r²SCAN+rVV10 run on TlHgSbTe3 (Cmc21) finished: calculated density = 7.85 g/cm3, energy relative to competing phases = 19 meV per atom, cohesive energy of the solid = 2.43 eV per atom
r²SCAN run on rhombohedral Lu2Ni14As3 (R-3m) finished: calculated density = 9.86 g/cm3, energy relative to competing phases = 72 meV per atom, cohesive energy of the solid = 4.67 eV per atom, density of states at the Fermi energy = 0.55 per eV per atom
r²SCAN+U run on tetragonal Cr2OsO6 (P42/mnm) finished: calculated density = 7.12 g/cm3, density of states at the Fermi energy = 0.242 per eV per atom
r²SCAN run on hexagonal Ti2Be3Si (P63/mmc) finished: calculated density = 3.63 g/cm3, energy relative to competing phases = 32 meV per atom, density of states at the Fermi energy = 0.47 per eV per atom
r²SCAN run on monoclinic BiFeO3 (P2/c) finished: calculated density = 6.40 g/cm3, cohesive energy of the solid = 4.55 eV per atom; vs lab value: BiFeO3 (rhombohedral R3c): density 8.33 g/cm³ (powder, X-ray density, XRD Rietveld)
PBE run on hexagonal LaGa3 (P63/mmc) finished: calculated density = 6.59 g/cm3, energy relative to competing phases = -30 meV per atom, cohesive energy of the solid = 3.63 eV per atom, density of states at the Fermi energy = 0.32 per eV per atom
r²SCAN+rVV10 run on cubic Ac2CdTe4 (Fd-3m) finished: calculated density = 6.12 g/cm3, energy relative to competing phases = 145 meV per atom, cohesive energy of the solid = 4.09 eV per atom
r²SCAN run on TlLa2MnS5 (I4/mcm) finished: calculated density = 5.21 g/cm3, energy relative to competing phases = 86 meV per atom, cohesive energy of the solid = 4.76 eV per atom, density of states at the Fermi energy = 0.49 per eV per atom
r²SCAN+rVV10 run on rhombohedral Sr2CuO2Br (R-3m) finished: calculated density = 4.43 g/cm3, cohesive energy of the solid = 4.83 eV per atom
r²SCAN+U run on orthorhombic LuMn2O5 (Pbam) finished: calculated density = 7.10 g/cm3, energy relative to competing phases = -32 meV per atom; vs lab value: density 7.05 g/cm³ (X-ray)
r²SCAN+U run on monoclinic Na2NiFeO4 (P2/m) finished: calculated density = 4.53 g/cm3, energy relative to competing phases = 21 meV per atom, density of states at the Fermi energy = 0.28 per eV per atom
r²SCAN+D3 run on SrGa2Se4 (Ama2) finished: calculated density = 4.83 g/cm3, energy relative to competing phases = -47 meV per atom
r²SCAN run on orthorhombic LiFeO2 (Pnnm) finished: calculated density = 4.58 g/cm3, cohesive energy of the solid = 4.82 eV per atom; vs lab value: LiFeO2 (cubic, Fm-3m): density 4.368 g/cm³ (single crystal)
r²SCAN+U run on monoclinic Na2UTcO6 (P21/c) finished: calculated density = 6.37 g/cm3, energy relative to competing phases = 16 meV per atom
r²SCAN+U run on tetragonal NiTiO2F2 (I41md) finished: calculated density = 4.51 g/cm3
r²SCAN run on trigonal FeBe2H6 (P-31m), no spin finished: calculated density = 2.66 g/cm3, cohesive energy of the solid = 2.69 eV per atom
r²SCAN run on orthorhombic GdReOs (Cmcm) finished: calculated density = 16.03 g/cm3, energy relative to competing phases = -34 meV per atom, cohesive energy of the solid = 6.78 eV per atom, density of states at the Fermi energy = 0.71 per eV per atom
r²SCAN+rVV10 run on Tl2HgSe4 (I-42d) finished: calculated density = 6.92 g/cm3, energy relative to competing phases = 113 meV per atom, cohesive energy of the solid = 2.49 eV per atom
r²SCAN+rVV10 run on trigonal Cs2TeO3 (P321) finished: calculated density = 4.76 g/cm3, energy relative to competing phases = -124 meV per atom, cohesive energy of the solid = 3.77 eV per atom
r²SCAN run on monoclinic Cd3ZnTe2Se2 (Pc) finished: calculated density = 5.62 g/cm3, energy relative to competing phases = 23 meV per atom, cohesive energy of the solid = 2.45 eV per atom
r²SCAN run on hexagonal TiCuGe (P63mc) finished: calculated density = 7.11 g/cm3, energy relative to competing phases = 62 meV per atom, cohesive energy of the solid = 4.57 eV per atom, density of states at the Fermi energy = 0.44 per eV per atom
r²SCAN run on tetragonal RbCuSe2 (P4/mbm) finished: calculated density = 4.52 g/cm3, energy relative to competing phases = 36 meV per atom
r²SCAN+rVV10 run on Rb2Te5 (Cmcm) finished: calculated density = 4.96 g/cm3, energy relative to competing phases = -20 meV per atom, cohesive energy of the solid = 2.67 eV per atom
r²SCAN run on Li2GaBO4 (Pc) finished: calculated density = 3.70 g/cm3, cohesive energy of the solid = 5.32 eV per atom
r²SCAN+U run on tetragonal MnTaO3F (P41) finished: calculated density = 6.90 g/cm3, energy relative to competing phases = 29 meV per atom
r²SCAN run on cubic BaFeO3 (Pm-3m) finished: calculated density = 6.55 g/cm3, energy relative to competing phases = 67 meV per atom, cohesive energy of the solid = 5.24 eV per atom, density of states at the Fermi energy = 0.11 per eV per atom; vs lab value: BaFeO3 (perovskite type): density 6.303 g/cm³ (X-ray cell volume)
r²SCAN+rVV10 run on orthorhombic Fe2S (Pnma) finished: calculated density = 6.28 g/cm3, energy relative to competing phases = 281 meV per atom, cohesive energy of the solid = 4.38 eV per atom, density of states at the Fermi energy = 0.38 per eV per atom
r²SCAN+rVV10 run on orthorhombic KTaSe3 (Cmc21) finished: calculated density = 5.55 g/cm3, cohesive energy of the solid = 4.57 eV per atom, density of states at the Fermi energy = 0.10 per eV per atom
PBE run on orthorhombic Li5AlGe2 (Pmmn) finished: calculated density = 2.55 g/cm3, cohesive energy of the solid = 2.71 eV per atom, density of states at the Fermi energy = 0.09 per eV per atom
PBE run on hexagonal PrB2 (P6/mmm) finished: calculated density = 6.61 g/cm3, energy relative to competing phases = 220 meV per atom, density of states at the Fermi energy = 0.57 per eV per atom
r²SCAN run on orthorhombic UNpWB6 (Pbam) finished: calculated density = 12.24 g/cm3, cohesive energy of the solid = 6.68 eV per atom, density of states at the Fermi energy = 0.352 per eV per atom
PBE run on matlockite-type EuOCl finished: calculated density = 6.18 g/cm3, energy relative to competing phases = -83 meV per atom, cohesive energy of the solid = 4.76 eV per atom, density of states at the Fermi energy = 1.78 per eV per atom; vs lab value: density 6.42 g/cm³